First-principles data

CrSrO<sub>3</sub> (P1) by r2SCAN+U → net magnetic moment μ 0.0 Bohr magnetons per atom
MnZrF6 (P63/mmc) by r2SCAN+U → net magnetic moment μ 0.0 Bohr magnetons per atom